Calculated properties

MACE-MPA-0 (machine-learned potential) run on orthorhombic MgZnSn4O10 (Amm2), Sb-for-Sn substitution (site 1 of 2), 1 in every 12 substituted finished: substitution energy = 0.94 eV
DFT (r2SCAN) run on rhombohedral Ga5AlAs6 (R3), S-for-As substitution (site 3 of 4), 1 in every 12 substituted finished: substitution energy = 0.49 eV
PET-OMat-S (machine-learned potential) run on tetragonal HfZr3Si4S4 (I4mm), Se-for-S substitution (next to 5 Zr), 1 in every 8 substituted finished: substitution energy = 0.55 eV
DFT (PBEsol) run on orthorhombic ThNi (Pnma), Mn-for-Ni substitution (site 2 of 2), 1 in every 16 substituted finished: substitution energy = 1.09 eV
MACE-MPA-0+D3(BJ) (machine-learned potential) run on YSc2N3 (P2/m), C substituting for N (site 4 of 4), 1 in 12 finished: substitution energy = 3.58 eV
PET-OMat-S (machine-learned potential) run on hexagonal NbMoS4 (P-6m2), Ta-for-Nb substitution, (0001)-oriented, in-plane biaxial strain of +3%, 1 of 4 sites doped (remark: doubtful: it includes the strain energy of another functional's geometry) finished: substitution energy = -0.12 eV
SevenNet-l3i5 (machine-learned potential) run on Hf2TaNbN4 (P-6m2), Na substituting for Hf, 1 in 8 finished: substitution energy = 2.16 eV
DFT (PBEsol) run on cubic niobium stannide, Bi-for-Sn substitution, 1 in every 8 substituted finished: substitution energy = 0.74 eV
PET-MAD-S 1.6+D3(BJ) (machine-learned potential) run on monoclinic ordered GaP0.5As0.5 (Pm), S-for-As substitution (site 1 of 3), 1 in every 6 substituted finished: substitution energy = -0.27 eV
PBE+D3(BJ) run on hexagonal zirconium(III) chloride (P6_3/mcm), Hf-for-Zr substitution, 1 in every 6 substituted finished: substitution energy = 0.25 eV
DFT (PBEsol) run on tetragonal BaSrNb2O6 (I4/mmm), H-for-O substitution, 1 in every 18 substituted finished: substitution energy = 5.35 eV
PBE+D3(BJ) run on trigonal Mo2S2SeTe (P3m1), Bi-for-Te substitution, 1 in every 4 substituted finished: substitution energy = 1.17 eV
DFT (r2SCAN) run on trigonal Zn3S2Se (P3m1), Bi-for-Se substitution (site 1 of 2), 1 in every 8 substituted finished: substitution energy = 3.24 eV
r2SCAN+rVV10 run on 15R-zinc(II) sulfide, Se-for-S substitution (site 4 of 5), 1 in every 20 substituted (remark: doubtful: it includes the strain energy of another functional's geometry) finished: substitution energy = 0.49 eV
PBE+D3(BJ) run on orthorhombic antimony sulfide iodide (Pnma), Cl-for-S substitution, 1 in every 8 substituted finished: substitution energy = 0.50 eV
DFT (PBE) run on tetragonal RuCuAl3 (I4mm), Pb-for-Al substitution (next to 2 Al, 4 Cu and 4 Ru), 1 in every 15 substituted finished: substitution energy = 2.52 eV